Co6Mg3Al2Si in Immm
functional: DFT-r2SCAN
v$_t$ (polycrystal): 4.384 km/s
Debye temperature from elastic wave velocities: 634.0 K

Bi$_3$Cu$_4$Ge$_2$Hf$_4$SbSi$_2$ in Fmm2
functional: PET-OMat-S (machine-learned potential)
v$_t$ (polycrystal): 1.766 km/s
Debye temperature from elastic wave velocities: 219.9 K

N$_2$OTaY in Pmc2$_1$
functional: DFT-PBEsol
v$_t$ (polycrystal): 2.918 km/s
Debye temperature from elastic wave velocities: 416.1 K

Cu$_3$La$_2$Ni$_4$Pd$_3$ in Cmmm
functional: MACE-MPA-0 (machine-learned potential)
v$_t$ (polycrystal): 2.373 km/s
Debye temperature from elastic wave velocities: 312.1 K

Hf$_2$MgNi$_6$Ti$_3$ in Immm
functional: MACE-MPA-0 (machine-learned potential)
v$_t$ (polycrystal): 2.165 km/s
Debye temperature from elastic wave velocities: 296.2 K

Cd$_2$MgO$_8$Zn$_5$ in Pm
functional: SevenNet-l3i5 (machine-learned potential)
v$_t$ (polycrystal): 2.426 km/s
Debye temperature from elastic wave velocities: 342.9 K

Al4AsP3 in Pm-3m
functional: SevenNet-0 (machine-learned potential)
v$_t$ (polycrystal): 4.138 km/s
Debye temperature from elastic wave velocities: 534.7 K

BaO$_8$SrW$_2$ in I-4
functional: PET-OMat-S (machine-learned potential)
v$_t$ (polycrystal): 2.037 km/s
Debye temperature from elastic wave velocities: 266.3 K

CdGa$_2$La$_2$Zn$_2$ in C2/m
functional: DFT-PBEsol
v$_t$ (polycrystal): 2.124 km/s
Debye temperature from elastic wave velocities: 253.1 K

AsBi$_2$Ga$_5$InSb$_3$ in Pmm2
functional: PET-MAD-S 1.6 (machine-learned potential)
v$_t$ (polycrystal): 2.101 km/s
Debye temperature from elastic wave velocities: 224.1 K

Cd$_4$Mg$_2$S$_4$SeTe in Cm
functional: SevenNet-0 (machine-learned potential)
v$_t$ (polycrystal): 1.815 km/s
Debye temperature from elastic wave velocities: 202.2 K

B2 MoW
functional: DFT-HSE06
v$_t$ (polycrystal): 3.264 km/s
Debye temperature from elastic wave velocities: 433.5 K

Fe$_5$GeRuSi$_2$Ti$_3$ in Cm
functional: DFT-PBEsol
v$_t$ (polycrystal): 4.328 km/s
Debye temperature from elastic wave velocities: 631.0 K

As$_3$P$_2$SbSc$_3$Y$_3$ in Cm
functional: PET-OMat-S (machine-learned potential)
v$_t$ (polycrystal): 3.083 km/s
Debye temperature from elastic wave velocities: 358.5 K

AlGa$_2$In$_3$Sb$_6$ in P31m
functional: DFT-r2SCAN
v$_t$ (polycrystal): 2.220 km/s
Debye temperature from elastic wave velocities: 231.3 K

NiPtAg4Cu10 in Pm
functional: EAM (force field)
v$_t$ (polycrystal): 1.756 km/s
Debye temperature from elastic wave velocities: 247.8 K

BaSr3Ni2H8 in Amm2
functional: PET-OMat-S (machine-learned potential)
v$_t$ (polycrystal): 2.196 km/s
Debye temperature from elastic wave velocities: 292.1 K

RuCo3Cu in R3m
functional: DFT-PBEsol
v$_t$ (polycrystal): 3.268 km/s
Debye temperature from elastic wave velocities: 483.4 K

CoO$_{12}$Te$_4$Zn$_3$ in P-1
functional: DFT-HSE06
v$_t$ (polycrystal): 2.662 km/s
Debye temperature from elastic wave velocities: 381.7 K

Ir$_2$La$_2$Pt$_4$Zn in C2/m
functional: PET-OMAD-S (machine-learned potential)
v$_t$ (polycrystal): 1.718 km/s
Debye temperature from elastic wave velocities: 218.3 K

Nb4CrFeB4 in P4/m
functional: MACE-MPA-0 (machine-learned potential)
v$_t$ (polycrystal): 4.570 km/s
Debye temperature from elastic wave velocities: 672.5 K

VCo3Ni4 in I4/mmm
functional: DFT-PBEsol
v$_t$ (polycrystal): 3.623 km/s
Debye temperature from elastic wave velocities: 548.6 K

FePt4 in I4/m
functional: DFT-r2SCAN
v$_t$ (polycrystal): 2.026 km/s
Debye temperature from elastic wave velocities: 276.3 K

YScIr6B in F-43m
functional: PET-OMat-S (machine-learned potential)
v$_t$ (polycrystal): 2.768 km/s
Debye temperature from elastic wave velocities: 371.6 K